crystal	symmetry	case	method	work function Φ [eV]
Pd5Si	C2/m	(110) surface	r²SCAN	4.98
Y₂Sc₂O	No. 123	(1 1 1)-oriented surface	r2SCAN+rVV10	3.69
Mg₃RuO₆	No. 148	(21-34)-oriented surface	r²SCAN	5.70
Nd2CuSn6	Cmmm	(041) surface	r²SCAN	3.89
TaS₄	No. 124	(1 0 0)-oriented surface	r²SCAN	5.60
Hf3Zr2Si4	P41212	(210) surface	r²SCAN	3.81
V3AsN	Cmcm	(130) surface	r²SCAN	4.12
Y₂Pt₃Cu	No. 166	(11-20)-oriented surface	r²SCAN	3.79
HfNi₂	No. 139	(1 0 3)-oriented surface, spin-restricted	r²SCAN	4.06
Rh3B	Pnma	(021) surface	r²SCAN	5.03
Bi₃Te₂Se₂	No. 12	(1 0 1)-oriented surface	r2SCAN+rVV10	3.98
ScIn₂Sn	No. 123	(1 1 1)-oriented surface	r²SCAN	3.99
ZnRuO₄	No. 13	(1 1 0)-oriented surface	r²SCAN	6.34
Pd₃Te₈	No. 148	(11-20)-oriented surface	r2SCAN+rVV10	4.81
Ti12SnSb3	Pmmm	(111) surface	r²SCAN	3.73
MoB3	R-3m	(10-12) surface	PBEsol	5.10
Ge2Te3	R-3m	(01-18) surface	r2SCAN+rVV10	4.95
In₃Te₂	No. 166	(01-15)-oriented surface	r2SCAN+rVV10	4.31
CaZn2	P63/mmc	(10-11) surface	r²SCAN	2.69
Sc₂Pt₃Si₅	No. 72	(1 2 1)-oriented surface	r²SCAN	3.83
Th2Al	I4/mcm	(332) surface	r2SCAN+rVV10	3.55
Pt3B	P6/mmm	(11-20) surface	r²SCAN	5.40
CeRu₂CP	No. 63	(1 3 2)-oriented surface	r²SCAN	3.45
Sc₆CN₂	No. 12	(1 0 -1)-oriented surface	r²SCAN	3.39